Within r2SCAN, Mg2CdZnO4 [P3m1, no. 156] (+2.4% biaxial strain in the (0001) plane, other dimensions held) (remark: without LO-TO splitting) is found to have a maximum zone-center phonon frequency (no LO-TO splitting) of 593 1/cm.

Within PBEsol, RhAu4 [Immm] (remark: without LO-TO splitting) is found to have a maximum zone-center phonon frequency (no LO-TO splitting) of 175 1/cm.

Within r2SCAN, MnRhNiGa [Pmmm, no. 47] (remark: without LO-TO splitting) is found to have a maximum zone-center phonon frequency (no LO-TO splitting) of 276 1/cm.

Pt2Cu7 [P-31m, no. 162] was studied in SevenNet-l3i5 (machine-learned potential) (remark: without LO-TO splitting), where its maximum zone-center phonon frequency (no LO-TO splitting) equals 257 1/cm.

RuCo2NiAl2 [P3m1] was studied in PET-OMat-S (machine-learned potential) (remark: without LO-TO splitting), where its maximum zone-center phonon frequency (no LO-TO splitting) equals 383 1/cm.

Within rev-vdW-DF2, Pb2SbTaO6 [R-3] (at 6 GPa) (remark: without LO-TO splitting) is found to have a maximum zone-center phonon frequency (no LO-TO splitting) of 747 1/cm.

Within SevenNet-l3i5 (machine-learned potential), Al2GeO [I-42d, no. 122] (remark: without LO-TO splitting) is found to have a maximum zone-center phonon frequency (no LO-TO splitting) of 867 1/cm.

Fe6AlSnC2 [Fm-3m, no. 225] was studied in MACE-MPA-0 (machine-learned potential) (remark: without LO-TO splitting), where its maximum zone-center phonon frequency (no LO-TO splitting) equals 584 1/cm.

Fe3CuO [Pm-3m, no. 221] was studied in PET-OMat-S (machine-learned potential) (remark: without LO-TO splitting), where its maximum zone-center phonon frequency (no LO-TO splitting) equals 454 1/cm.

C16H6N4O4 [P21, no. 4] was studied in r²SCAN+D3(BJ) (remark: without LO-TO splitting), where its maximum zone-center phonon frequency (no LO-TO splitting) equals 3267 1/cm.

Within PET-MAD-S 1.6 (machine-learned potential), FrNa2Ag3Sb2 [R-3m, no. 166] (remark: without LO-TO splitting) is found to have a maximum zone-center phonon frequency (no LO-TO splitting) of 212 1/cm.

Within MACE-MPA-0 (machine-learned potential), Ta5Fe [P4/mmm, no. 123] (remark: without LO-TO splitting) is found to have a maximum zone-center phonon frequency (no LO-TO splitting) of 214 1/cm.

HfSnMnN [Cmcm, no. 63] was studied in rVV10 (remark: without LO-TO splitting), where its maximum zone-center phonon frequency (no LO-TO splitting) equals 510 1/cm.

Within PET-OMat-S (machine-learned potential), Ta3AgAu2Zn6 [Cmmm, no. 65] (remark: without LO-TO splitting) is found to have a maximum zone-center phonon frequency (no LO-TO splitting) of 188 1/cm.

Ag3Ni [P4/mmm, no. 123] was studied in PET-OMat-S (machine-learned potential) (remark: without LO-TO splitting), where its maximum zone-center phonon frequency (no LO-TO splitting) equals 204 1/cm.

FePt3Ni2 [Cmmm, no. 65] was studied in SevenNet-0 (machine-learned potential) (remark: without LO-TO splitting), where its maximum zone-center phonon frequency (no LO-TO splitting) equals 204 1/cm.

Ca2AgBiSe4 [P2/m, no. 10] was studied in PET-MAD-S 1.6 (machine-learned potential) (remark: without LO-TO splitting), where its maximum zone-center phonon frequency (no LO-TO splitting) equals 220 1/cm.

Within rVV10, TiTa2SnS8 [P2/m, no. 10] (remark: without LO-TO splitting) is found to have a maximum zone-center phonon frequency (no LO-TO splitting) of 346 1/cm.

Sc3CoIn2 [P4/mmm] was studied in MACE-MPA-0 (machine-learned potential) (remark: without LO-TO splitting), where its maximum zone-center phonon frequency (no LO-TO splitting) equals 232 1/cm.

Within MACE-MPA-0 (machine-learned potential), TaTiCo3Al3 [Pmm2] (remark: without LO-TO splitting) is found to have a maximum zone-center phonon frequency (no LO-TO splitting) of 377 1/cm.

LuTaO4 (lutetium tantalate) [I41/amd, no. 141] was studied in MACE-MPA-0+D3(BJ) (machine-learned potential) (remark: without LO-TO splitting), where its maximum zone-center phonon frequency (no LO-TO splitting) equals 914 1/cm.

Within CHGNet 0.3.0 (machine-learned potential), Ca2PtAu [Amm2, no. 38] (remark: without LO-TO splitting) is found to have a maximum zone-center phonon frequency (no LO-TO splitting) of 157 1/cm.

Within PBEsol, SrAgSn [P-62m, no. 189] (remark: without LO-TO splitting) is found to have a maximum zone-center phonon frequency (no LO-TO splitting) of 148 1/cm.

Within PBEsol0, Sc6MoO12 [R-3, no. 148] (remark: without LO-TO splitting) is found to have a maximum zone-center phonon frequency (no LO-TO splitting) of 848 1/cm.

MoWCu2Rh2 [Imm2, no. 44] was studied in PET-OMat-S (machine-learned potential) (remark: without LO-TO splitting), where its maximum zone-center phonon frequency (no LO-TO splitting) equals 401 1/cm.

PbHgS2 [P3m1, no. 156] was studied in PBEsol (remark: without LO-TO splitting), where its maximum zone-center phonon frequency (no LO-TO splitting) equals 296 1/cm.

Within LDA, Zr2VMnGe2 [P-4m2, no. 115] (remark: without LO-TO splitting) is found to have a maximum zone-center phonon frequency (no LO-TO splitting) of 335 1/cm.

Within PET-OMat-S+D3(BJ) (machine-learned potential), C14H22Cl2Cu2N4O2 [P-1, no. 2] (remark: without LO-TO splitting) is found to have a maximum zone-center phonon frequency (no LO-TO splitting) of 3210 1/cm.

Within HSE06+D3(BJ), C3H9In [P42/n, no. 86] (remark: without LO-TO splitting) is found to have a maximum zone-center phonon frequency (no LO-TO splitting) of 3177 1/cm.

Within PBEsol, V2FePt9 [P4/mmm, no. 123] (remark: without LO-TO splitting) is found to have a maximum zone-center phonon frequency (no LO-TO splitting) of 238 1/cm.

CsCl-type IrAl (at 4 GPa) was studied in vdW-DF-cx (remark: without LO-TO splitting), where its maximum zone-center phonon frequency (no LO-TO splitting) equals 303 1/cm.

Mo5Ag3 [Cmm2, no. 35] was studied in PET-OMat-S (machine-learned potential) (remark: without LO-TO splitting), where its maximum zone-center phonon frequency (no LO-TO splitting) equals 241 1/cm.